Compound, Symmetry, Case, Method, Result
WMo2VO8, P2/m, -, PBEsol, "near-Fermi-level density of states (DOS, window half-width ≈ 0.4 eV) 0.479 states/eV per atom"
tetragonal Cs2IrBr5, P4/mmm, -, PBEsol, magnetization M 0.00 μ_B/atom
orthorhombic Ni5In3, Cmmm, -0.8% biaxial strain parallel to (010), r²SCAN, lattice constant a 6.923 angstrom; b-axis length 8.073 angstrom; cell length c 3.954 angstrom; volumetric mass density 9.587 g/cm^3; mean nearest-neighbour distance 2.591 angstrom; shortest Ni–neighbor distance in the first coordination shell 2.558 angstrom
Pd2Cu13, P-1, "+3% biaxial strain in the (001) plane, other dimensions held", HISS, "near-Fermi-level density of states (DOS, window half-width ≈ 0.4 eV) 0.237 states/eV per atom"
monoclinic Al2Hf2O7, C2/m, -, GW (G0W0@PBEsol), calculated band gap 5.41 eV
orthorhombic Cd2MnPN4, Fmm2, -, PBEsol, bulk modulus B 165 GPa
monoclinic Cs4TiVF10, C2/m, at the lattice parameters of Rb4TiVF10, PBEsol, "mean nearest-neighbour distance 2.130 angstrom; ⟨d_NN⟩ (Cs site, 6-fold coordination) 2.784 angstrom"
monoclinic CaFeOTe, P21/m, +2% biaxial strain parallel to (001), TASK, highest spin moment of any atom 3.569 μ_B
Zr2AuIn3, R-3m, -, PET-OMat-S (machine-learned potential), bulk modulus B 100 GPa
tetragonal YPdAl5, P4/mmm, -, PBEsol+SOC, calculated band gap 0.00 eV
tetragonal ordered ZnS0.8Te0.2, I-4, -, r²SCAN, enthalpy of formation -0.87 eV/atom
rhombohedral MgPb4S5, R-3m, -1.5% axial strain in the [11-20] direction, PBEsol, average volume per atom 23.9 A^3/atom
tetragonal Au2InSb, P4/mmm, -, PBEsol+D3(BJ), enthalpy of formation -0.09 eV/atom
orthorhombic TaRhCoPt, Pmmm, -1% axial strain in the [001] direction, r2SCAN-L, magnetization M 0.21 μ_B/atom
monoclinic GaAs5, Cc, -, rev-vdW-DF2, calculated band gap 0.25 eV
orthorhombic Y4SnPTe2, Imma, "C2/m ordering, 62% unlike pairs", MACE-MPA-0 (machine-learned potential), G_Hill 36.88 GPa; aggregate Young's modulus Y (VRH) 91.92 GPa; frequency of the highest optical mode at Γ in the computed cell 190.3 cm⁻¹; energy relative to the P2/m ordering with 46% unlike pairs 71.90 meV per atom; isotropic Poisson ratio (VRH) 0.246; polycrystalline longitudinal sound velocity 4.423 km s⁻¹